Calculated properties

When cubic Ga2PtMn (Fm-3m) (lattice fixed to that of MnCoGa2) is calculated with PBEsol, the average Fermi velocity is 5.253 10⁵ m/s and the maximum local spin moment is 0.000 μ_B.

When Al3As2Sb (Imm2) (-1% uniaxial strain along [010]) is calculated with PBEsol, the d_max from As to its first coordination shell is 2.486 Å and the strain averaged over the two transverse directions is 0.259 %.

When rhombohedral Cd5SeTe4 (R3m) (-3.6% biaxial strain parallel to (0001)) is calculated with optB88-vdW (remark: doubtful: the gap is so narrow that the bands may be inverted), the m_h* (harmonic average over directions) is 0.117 m_0.

We ran PBE on Sc2InN3 (P-3m1) (at 3 GPa) (remark: without LO-TO splitting) and found that its top zone-centre optical mode is 612 cm⁻¹.

When monoclinic Sn2Cu5Pd (Pm) is calculated with SevenNet-0 (machine-learned potential), the minimum optical phonon frequency ω_min at the Γ point (imaginary modes negative) is 71.12 cm⁻¹.

When trigonal W2S3Se (P3m1) (+3% strain applied along the [11-20] axis) is calculated with PBE, the m_h* (harmonic average over directions) is 0.622 m_0.

When Al2Cu (P-3m1) (+1% biaxial strain in the (0001) plane) is calculated with LDA, the minimum optical phonon frequency ω_min at the Γ point (imaginary modes negative) is 164.0 cm⁻¹.

When CdGa2S4 (Fd-3m) (+2.4% uniaxial strain along [001], other dimensions held) is calculated with PBEsol, the ΔE vs. the undeformed cell is 3.287 meV per atom and the applied uniaxial stress (σ > 0 for tension) is 2.302 GPa.